1. orthorhombic Sr2Si5N8 in Pmn2_1: r2SCAN magnetic moment 0.00 μB/atom
2. Cs2SiO2(OH)2 in C2/c: r2SCAN magnetic moment 0.00 μB/atom
3. V2GaN MAX phase: r2SCAN magnetic moment 0.00 μB/atom
4. γ-P3N5 in Imm2: r2SCAN magnetic moment 0.00 μB/atom
5. Li2GeTeO6 in R3: r2SCAN magnetic moment 0.00 μB/atom
6. tetragonal CuNbF6 in P4_2/mcm: r²SCAN+rVV10 magnetic moment 0.00 μB/atom
7. tetragonal HfV2H4 in I4_1/a: PBEsol magnetic moment 0.00 μB/atom
8. Na2NiVF7 in Imma: r²SCAN+U magnetic moment 0.00 μB/atom